Computed values

crystal & system & theory & result \\
\hline
an isolated pair of neutral Be and Nb atoms & lowest electronic state found, spin-unrestricted & scalar-relativistic r2SCAN & expectation value of S² (1.4 Å apart) 0.94; expectation value of S² (1.5 Å apart) 0.97; expectation value of S² (1.6 Å apart) 4.02; expectation value of S² (1.8 Å apart) 9.04; expectation value of S² (2 Å apart) 9.05; expectation value of S² (2.2 Å apart) 9.07 \\
lithium–bismuth neutral-atom pair in isolation & unrestricted formalism, lowest electronic state obtained & scalar-relativistic r2SCAN & expectation value of S² (0.4 Å apart) 0.00; expectation value of S² (0.45 Å apart) 0.00; expectation value of S² (0.5 Å apart) 0.00; expectation value of S² (0.6 Å apart) 0.00; expectation value of S² (0.7 Å apart) 0.00; expectation value of S² (0.8 Å apart) 0.00 \\
zinc–molybdenum neutral-atom pair in isolation & unrestricted formalism, lowest electronic state obtained & scalar-relativistic r2SCAN & expectation value of S² (0.3 Å apart) 2.01; expectation value of S² (0.35 Å apart) 0.00; expectation value of S² (0.4 Å apart) 0.00; expectation value of S² (0.45 Å apart) 0.00; expectation value of S² (0.5 Å apart) 0.00; expectation value of S² (0.6 Å apart) 2.02 \\
an isolated pair of neutral Kr and Tl atoms & lowest electronic state found, spin-unrestricted & scalar-relativistic r2SCAN & expectation value of S² (0.8 Å apart) 0.77; expectation value of S² (0.9 Å apart) 0.76; expectation value of S² (1 Å apart) 0.76; expectation value of S² (1.1 Å apart) 0.76; expectation value of S² (1.2 Å apart) 0.76; expectation value of S² (1.3 Å apart) 0.76 \\
tellurium–platinum neutral-atom pair in isolation & unrestricted formalism, lowest electronic state obtained & scalar-relativistic r2SCAN & expectation value of S² (0.9 Å apart) 0.00; expectation value of S² (1 Å apart) 0.00; expectation value of S² (1.1 Å apart) 0.00; expectation value of S² (1.2 Å apart) 2.01; expectation value of S² (1.3 Å apart) 2.01; expectation value of S² (1.4 Å apart) 2.01 \\
tantalum–iridium neutral-atom pair in isolation & unrestricted formalism, lowest electronic state obtained & scalar-relativistic r2SCAN & expectation value of S² (1 Å apart) 2.09; expectation value of S² (1.1 Å apart) 2.03; expectation value of S² (1.2 Å apart) 2.01; expectation value of S² (1.3 Å apart) 2.01; expectation value of S² (1.4 Å apart) 0.76; expectation value of S² (1.5 Å apart) 0.78 \\
carbon–copper neutral-atom pair in isolation & unrestricted formalism, lowest electronic state obtained & scalar-relativistic r2SCAN & expectation value of S² (0.4 Å apart) 0.76; expectation value of S² (0.45 Å apart) 0.76; expectation value of S² (0.5 Å apart) 3.76; expectation value of S² (0.6 Å apart) 3.75; expectation value of S² (0.7 Å apart) 3.75; expectation value of S² (0.8 Å apart) 3.75 \\
an isolated pair of neutral Li and Co atoms & lowest electronic state found, spin-unrestricted & scalar-relativistic r2SCAN & expectation value of S² (0.7 Å apart) 0.00; expectation value of S² (0.8 Å apart) 0.00; expectation value of S² (0.9 Å apart) 0.00; expectation value of S² (1 Å apart) 2.04; expectation value of S² (1.1 Å apart) 2.06; expectation value of S² (1.2 Å apart) 2.07 \\
tellurium–mercury neutral-atom pair in isolation & unrestricted formalism, lowest electronic state obtained & scalar-relativistic r2SCAN & expectation value of S² (2.6 Å apart) 2.01 \\
arsenic–iodine neutral-atom pair in isolation & unrestricted formalism, lowest electronic state obtained & scalar-relativistic r2SCAN & expectation value of S² (1.3 Å apart) 2.01; expectation value of S² (1.4 Å apart) 2.01; expectation value of S² (1.5 Å apart) 2.01; expectation value of S² (1.6 Å apart) 2.01; expectation value of S² (1.8 Å apart) 2.01; expectation value of S² (2 Å apart) 2.01 \\
an isolated pair of neutral Kr and Ru atoms & lowest electronic state found, spin-unrestricted & scalar-relativistic r2SCAN & expectation value of S² (0.8 Å apart) 0.00; expectation value of S² (0.9 Å apart) 0.00; expectation value of S² (1 Å apart) 0.00; expectation value of S² (1.1 Å apart) 2.01; expectation value of S² (1.2 Å apart) 2.01; expectation value of S² (1.3 Å apart) 2.01 \\
titanium–indium neutral-atom pair in isolation & unrestricted formalism, lowest electronic state obtained & scalar-relativistic r2SCAN & expectation value of S² (1.2 Å apart) 8.76; expectation value of S² (1.3 Å apart) 8.76; expectation value of S² (1.4 Å apart) 8.76; expectation value of S² (1.5 Å apart) 8.76; expectation value of S² (1.6 Å apart) 3.91; expectation value of S² (1.8 Å apart) 3.97 \\
aluminum–mercury neutral-atom pair in isolation & unrestricted formalism, lowest electronic state obtained & scalar-relativistic r2SCAN & expectation value of S² (0.6 Å apart) 0.76; expectation value of S² (0.7 Å apart) 0.76; expectation value of S² (0.8 Å apart) 0.76; expectation value of S² (0.9 Å apart) 3.77; expectation value of S² (1 Å apart) 3.76; expectation value of S² (1.1 Å apart) 3.76 \\
vanadium–mercury neutral-atom pair in isolation & unrestricted formalism, lowest electronic state obtained & scalar-relativistic r2SCAN & expectation value of S² (0.3 Å apart) 0.75; expectation value of S² (0.35 Å apart) 0.75; expectation value of S² (0.4 Å apart) 3.76; expectation value of S² (0.45 Å apart) 3.76; expectation value of S² (0.5 Å apart) 3.76; expectation value of S² (0.6 Å apart) 3.77 \\
krypton–tellurium neutral-atom pair in isolation & unrestricted formalism, lowest electronic state obtained & scalar-relativistic r2SCAN & expectation value of S² (0.7 Å apart) 0.00; expectation value of S² (0.8 Å apart) 0.00; expectation value of S² (0.9 Å apart) 0.00; expectation value of S² (1 Å apart) 0.00; expectation value of S² (1.1 Å apart) 0.00; expectation value of S² (1.2 Å apart) 0.00 \\
oxygen–xenon neutral-atom pair in isolation & unrestricted formalism, lowest electronic state obtained & scalar-relativistic r2SCAN & expectation value of S² (0.2 Å apart) 2.00; expectation value of S² (0.25 Å apart) 2.00; expectation value of S² (0.3 Å apart) 0.00; expectation value of S² (0.35 Å apart) 0.00; expectation value of S² (0.4 Å apart) 0.00; expectation value of S² (0.45 Å apart) 0.00 \\